We ran r2SCAN meta-GGA on an In atom (neighbours O at 2.05, 2.05, 2.10 and 2.10 Å; nearest metal Zn at 3.24 Å; 3.48 Å from the defect) at interstitial H (charge 0; as H on metal; nearest metals In at 2.3 Å, Ga at 3.1 Å, In at 3.1 Å, Zn at 3.2 Å and In at 3.2 Å) in InGaZnO₄ in a low-density amorphous state at 5.24 g/cm³ (remark: a learned potential made the glass; this method's Ga and In couplings were 30 to 70% too small in two measured radicals; the isotropic part lacks core polarization; this form is never the stable one in HSE06) and found that its a_iso(¹¹⁵In) is -24.0 MHz, its principal hyperfine parameter Aii of ¹¹⁵In (smallest in magnitude) is -23.4 MHz, its principal hyperfine parameter Aii of ¹¹⁵In (second largest in magnitude) is -23.9 MHz and its largest-magnitude principal value of the ¹¹⁵In hyperfine tensor is -24.6 MHz. When an In atom (neighbours O at 2.07, 2.16, 2.18, 2.31 and 2.37 Å; nearest metal In at 3.23 Å; 2.38 Å from the defect) at an O vacancy (charge +1; the missing O was bonded to 4 In; nearest metals In at 2.2 Å, In at 2.3 Å, In at 2.3 Å, In at 2.4 Å and In at 3.6 Å) in amorphous In-Ga oxide (In:Ga = 3:1) is calculated with LAK on r2SCAN geometries (remark: not checked against measurements; a learned potential made the glass; it may ionize in a larger cell; the isotropic part lacks core polarization; this form is never the stable one in HSE06), the a_iso(¹¹⁵In) is 292 MHz, the principal hyperfine parameter Aii of ¹¹⁵In (smallest in magnitude) is 279 MHz, the principal hyperfine parameter Aii of ¹¹⁵In (second largest in magnitude) is 280 MHz and the largest-magnitude principal value of the ¹¹⁵In hyperfine tensor is 318 MHz. We ran r2SCAN meta-GGA on an In atom (neighbours O at 2.10, 2.16, 2.19, 2.20 and 2.23 Å; nearest metal Zn at 2.95 Å; 2.63 Å from the defect) at an O vacancy holding one H (charge 0; as H on metal; the missing O was bonded to 1 In and 3 Zn; nearest metals In at 1.9 Å, Zn at 1.9 Å, In at 2.4 Å, In at 2.6 Å and Zn at 3.2 Å) in a-In-Zn-O (cation ratio In:Zn = 1:2) (remark: not checked against measurements; a learned potential made the glass; it may ionize in a larger cell; this method's Ga and In couplings were 30 to 70% too small in two measured radicals; the isotropic part lacks core polarization; this form is never the stable one in HSE06) and found that its a_iso(¹¹⁵In) is 48.0 MHz, its principal hyperfine parameter Aii of ¹¹⁵In (smallest in magnitude) is 45.0 MHz, its principal hyperfine parameter Aii of ¹¹⁵In (second largest in magnitude) is 45.5 MHz and its largest-magnitude principal value of the ¹¹⁵In hyperfine tensor is 53.6 MHz. We ran r2SCAN meta-GGA on an In atom (neighbours O at 2.05, 2.13, 2.20 and 2.20 Å; nearest metal Zn at 3.18 Å; 3.45 Å from the defect) with the most spin in its sphere at an O vacancy holding one H (charge 0; as H on metal; the missing O was bonded to 2 In and 1 Zn; nearest metals Zn at 1.8 Å, In at 2.1 Å, In at 2.3 Å, In at 3.4 Å and Zn at 3.4 Å) in amorphous 2:1:3 indium-gallium-zinc oxide (remark: not checked against measurements; a learned potential made the glass; it may ionize in a larger cell; this method's Ga and In couplings were 30 to 70% too small in two measured radicals; the isotropic part lacks core polarization; this form is never the stable one in HSE06) and found that its a_iso(¹¹⁵In) is 1632 MHz, its principal hyperfine parameter Aii of ¹¹⁵In (smallest in magnitude) is 1575 MHz, its principal hyperfine parameter Aii of ¹¹⁵In (second largest in magnitude) is 1579 MHz and its largest-magnitude principal value of the ¹¹⁵In hyperfine tensor is 1741 MHz. When an In atom (neighbours O at 2.08, 2.08, 2.09, 2.16 and 2.27 Å; nearest metal Zn at 2.96 Å; 4.05 Å from the defect) at interstitial H (charge 0; as H on metal; nearest metals Zn at 1.8 Å, Ga at 2.5 Å, Ga at 2.9 Å, Ga at 3.0 Å and Ga at 3.1 Å) in amorphous 1:2:1 indium-gallium-zinc oxide is calculated with LAK on r2SCAN geometries (remark: a learned potential made the glass; the isotropic part lacks core polarization; this form is never the stable one in HSE06), the a_iso(¹¹⁵In) is -18.7 MHz, the principal hyperfine parameter Aii of ¹¹⁵In (smallest in magnitude) is -18.0 MHz, the principal hyperfine parameter Aii of ¹¹⁵In (second largest in magnitude) is -18.7 MHz and the largest-magnitude principal value of the ¹¹⁵In hyperfine tensor is -19.4 MHz. When an In atom (neighbours O at 2.11, 2.13, 2.14, 2.21 and 2.27 Å; nearest metal Ga at 3.29 Å; 4.88 Å from the defect) at an O vacancy (charge +1; the missing O was bonded to 4 In; nearest metals In at 1.9 Å, In at 2.3 Å, In at 2.5 Å, In at 2.7 Å and In at 3.6 Å) in amorphous 2:1:1 indium-gallium-zinc oxide is calculated with HSE06 on r2SCAN geometries (remark: not checked against measurements; a learned potential made the glass; this method's Ga and In couplings were 30 to 70% too small in two measured radicals; the isotropic part lacks core polarization; this form is never the stable one in HSE06), the a_iso(¹¹⁵In) is 67.6 MHz, the principal hyperfine parameter Aii of ¹¹⁵In (smallest in magnitude) is 65.9 MHz, the principal hyperfine parameter Aii of ¹¹⁵In (second largest in magnitude) is 66.0 MHz and the largest-magnitude principal value of the ¹¹⁵In hyperfine tensor is 71.0 MHz. We ran r2SCAN meta-GGA on an In atom (neighbours O at 2.04, 2.07, 2.07 and 2.08 Å; nearest metal Ga at 3.34 Å; 4.24 Å from the defect) at an O vacancy holding one H (charge 0; as H on metal; the missing O was bonded to 3 In; nearest metals In at 2.0 Å, In at 2.3 Å, In at 2.5 Å, In at 3.0 Å and In at 3.5 Å) in amorphous 3:2:1 indium-gallium-zinc oxide (remark: not checked against measurements; a learned potential made the glass; it may ionize in a larger cell; this method's Ga and In couplings were 30 to 70% too small in two measured radicals; the isotropic part lacks core polarization; this form is never the stable one in HSE06) and found that its a_iso(¹¹⁵In) is 84.5 MHz, its principal hyperfine parameter Aii of ¹¹⁵In (smallest in magnitude) is 84.0 MHz, its principal hyperfine parameter Aii of ¹¹⁵In (second largest in magnitude) is 84.3 MHz and its largest-magnitude principal value of the ¹¹⁵In hyperfine tensor is 85.2 MHz. When an In atom (neighbours O at 2.10, 2.13, 2.18, 2.25 and 2.30 Å; H at 2.05 Å; nearest metal Zn at 2.72 Å; 2.05 Å from the defect) at interstitial H (charge 0; as H on metal; nearest metals Zn at 1.8 Å, In at 2.0 Å, Zn at 2.8 Å, Zn at 2.9 Å and Zn at 3.0 Å) in a-In-Zn-O (cation ratio In:Zn = 1:5) is calculated with r2SCAN meta-GGA (remark: a learned potential made the glass; the structure isn't a minimum in HSE06; this method's Ga and In couplings were 30 to 70% too small in two measured radicals; the isotropic part lacks core polarization; this form is never the stable one in HSE06), the a_iso(¹¹⁵In) is -207 MHz, the principal hyperfine parameter Aii of ¹¹⁵In (smallest in magnitude) is -161 MHz, the principal hyperfine parameter Aii of ¹¹⁵In (second largest in magnitude) is -227 MHz and the largest-magnitude principal value of the ¹¹⁵In hyperfine tensor is -233 MHz. When an In atom (neighbours O at 2.09, 2.11, 2.13, 2.16 and 2.19 Å; nearest metal Zn at 3.03 Å; 4.77 Å from the defect) at an O vacancy (charge +1; the missing O was bonded to 2 Ga and 1 Zn; nearest metals Ga at 1.7 Å, Zn at 2.0 Å, Ga at 2.3 Å, Zn at 3.0 Å and In at 3.1 Å) in amorphous 2:1:2 indium-gallium-zinc oxide is calculated with r2SCAN meta-GGA (remark: not checked against measurements; a learned potential made the glass; it may ionize in a larger cell; this method's Ga and In couplings were 30 to 70% too small in two measured radicals; the isotropic part lacks core polarization; this form is never the stable one in HSE06), the a_iso(¹¹⁵In) is 208 MHz, the principal hyperfine parameter Aii of ¹¹⁵In (smallest in magnitude) is 204 MHz, the principal hyperfine parameter Aii of ¹¹⁵In (second largest in magnitude) is 204 MHz and the largest-magnitude principal value of the ¹¹⁵In hyperfine tensor is 216 MHz. When an In atom (neighbours O at 2.16, 2.18, 2.18, 2.25, 2.26 and 2.31 Å; nearest metal Zn at 3.03 Å; 4.94 Å from the defect) at an O vacancy (charge +1; the missing O was bonded to 1 In and 3 Zn; nearest metals Zn at 1.9 Å, In at 1.9 Å, Zn at 2.3 Å, Zn at 2.5 Å and Zn at 3.5 Å) in amorphous 1:1:2 indium-gallium-zinc oxide is calculated with HSE06 on r2SCAN geometries (remark: not checked against measurements; a learned potential made the glass; this method's Ga and In couplings were 30 to 70% too small in two measured radicals; the isotropic part lacks core polarization; this form is never the stable one in HSE06), the a_iso(¹¹⁵In) is 32.6 MHz, the principal hyperfine parameter Aii of ¹¹⁵In (smallest in magnitude) is 31.1 MHz, the principal hyperfine parameter Aii of ¹¹⁵In (second largest in magnitude) is 31.5 MHz and the largest-magnitude principal value of the ¹¹⁵In hyperfine tensor is 35.2 MHz. We ran r2SCAN meta-GGA on an In atom (neighbours O at 2.05, 2.05, 2.16, 2.19, 2.20 and 2.56 Å; nearest metal Ga at 3.02 Å; 4.53 Å from the defect) at an O vacancy (charge +1; the missing O was bonded to 2 Ga; nearest metals Ga at 1.9 Å, Ga at 2.4 Å, Zn at 2.7 Å, Ga at 2.9 Å and Zn at 3.0 Å) in amorphous In-Ga-Zn oxide (In:Ga:Zn = 1:4:1) (remark: not checked against measurements; a learned potential made the glass; this method's Ga and In couplings were 30 to 70% too small in two measured radicals; the isotropic part lacks core polarization; this form is never the stable one in HSE06) and found that its a_iso(¹¹⁵In) is 111 MHz, its principal hyperfine parameter Aii of ¹¹⁵In (smallest in magnitude) is 110 MHz, its principal hyperfine parameter Aii of ¹¹⁵In (second largest in magnitude) is 110 MHz and its largest-magnitude principal value of the ¹¹⁵In hyperfine tensor is 113 MHz. We ran r2SCAN meta-GGA on an In atom (neighbours O at 2.09, 2.11, 2.13, 2.13 and 2.16 Å; nearest metal In at 3.28 Å; 4.83 Å from the defect) at an O vacancy (charge +1; the missing O was bonded to 1 In and 2 Zn; nearest metals In at 1.7 Å, Zn at 2.1 Å, Zn at 2.7 Å, In at 3.6 Å and In at 3.6 Å) in a-In-Zn-O (cation ratio In:Zn = 5:1) (remark: not checked against measurements; a learned potential made the glass; this method's Ga and In couplings were 30 to 70% too small in two measured radicals; the isotropic part lacks core polarization; this form is never the stable one in HSE06) and found that its a_iso(¹¹⁵In) is 103 MHz, its principal hyperfine parameter Aii of ¹¹⁵In (smallest in magnitude) is 99.0 MHz, its principal hyperfine parameter Aii of ¹¹⁵In (second largest in magnitude) is 99.0 MHz and its largest-magnitude principal value of the ¹¹⁵In hyperfine tensor is 112 MHz. We ran HSE06 on r2SCAN geometries on an In atom (neighbours O at 2.13, 2.16, 2.18, 2.27, 2.28 and 2.31 Å; nearest metal Zn at 3.08 Å; 5.89 Å from the defect) at an O vacancy (charge +1; the missing O was bonded to 2 In and 1 Zn; nearest metals Zn at 2.0 Å, In at 2.0 Å, In at 2.0 Å, In at 3.6 Å and Zn at 3.6 Å) in a-In-Zn-O (cation ratio In:Zn = 2:1) (remark: not checked against measurements; a learned potential made the glass; the structure isn't a minimum in HSE06; it may ionize in a larger cell; this method's Ga and In couplings were 30 to 70% too small in two measured radicals; the isotropic part lacks core polarization; this form is never the stable one in HSE06) and found that its a_iso(¹¹⁵In) is 49.7 MHz, its principal hyperfine parameter Aii of ¹¹⁵In (smallest in magnitude) is 47.8 MHz, its principal hyperfine parameter Aii of ¹¹⁵In (second largest in magnitude) is 48.0 MHz and its largest-magnitude principal value of the ¹¹⁵In hyperfine tensor is 53.3 MHz. We ran LAK on r2SCAN geometries on an In atom (neighbours O at 2.05, 2.13, 2.14, 2.21, 2.34 and 2.41 Å; nearest metal In at 3.09 Å; 5.46 Å from the defect) at an O vacancy (charge +1; the missing O was bonded to 2 In and 1 Ga; nearest metals Ga at 1.9 Å, In at 2.1 Å, In at 2.7 Å, Ga at 3.5 Å and Ga at 3.5 Å) in amorphous In-Ga oxide (In:Ga = 1:2) (remark: not checked against measurements; a learned potential made the glass; the isotropic part lacks core polarization; this form is never the stable one in HSE06) and found that its a_iso(¹¹⁵In) is 23.2 MHz, its principal hyperfine parameter Aii of ¹¹⁵In (smallest in magnitude) is 21.5 MHz, its principal hyperfine parameter Aii of ¹¹⁵In (second largest in magnitude) is 21.9 MHz and its largest-magnitude principal value of the ¹¹⁵In hyperfine tensor is 26.1 MHz. We ran HSE06 on r2SCAN geometries on an In atom (neighbours O at 2.12, 2.12, 2.16, 2.25, 2.36 and 2.41 Å; nearest metal In at 3.33 Å; 2.87 Å from the defect) at interstitial H (charge 0; as H on metal; nearest metals Zn at 1.7 Å, Zn at 1.8 Å, Zn at 2.8 Å, Zn at 2.9 Å and In at 2.9 Å) in amorphous In-Zn oxide (In:Zn = 1:3) (remark: a learned potential made the glass; the structure isn't a minimum in HSE06; this method's Ga and In couplings were 30 to 70% too small in two measured radicals; the isotropic part lacks core polarization; this form is never the stable one in HSE06) and found that its a_iso(¹¹⁵In) is -34.5 MHz, its principal hyperfine parameter Aii of ¹¹⁵In (smallest in magnitude) is -33.5 MHz, its principal hyperfine parameter Aii of ¹¹⁵In (second largest in magnitude) is -34.5 MHz and its largest-magnitude principal value of the ¹¹⁵In hyperfine tensor is -35.5 MHz. We ran HSE06 on r2SCAN geometries on an In atom (neighbours O at 2.08, 2.10, 2.15, 2.23 and 2.25 Å; nearest metal Ga at 3.08 Å; 3.14 Å from the defect) at interstitial H (charge 0; as H on metal; nearest metals Ga at 2.2 Å, Ga at 2.9 Å, In at 3.1 Å, Ga at 3.3 Å and Ga at 3.3 Å) in a-In-Ga-O (cation ratio In:Ga = 1:5) (remark: a learned potential made the glass; the structure isn't a minimum in HSE06; this method's Ga and In couplings were 30 to 70% too small in two measured radicals; the isotropic part lacks core polarization; this form is never the stable one in HSE06) and found that its a_iso(¹¹⁵In) is -19.0 MHz, its principal hyperfine parameter Aii of ¹¹⁵In (smallest in magnitude) is -18.5 MHz, its principal hyperfine parameter Aii of ¹¹⁵In (second largest in magnitude) is -18.8 MHz and its largest-magnitude principal value of the ¹¹⁵In hyperfine tensor is -19.6 MHz.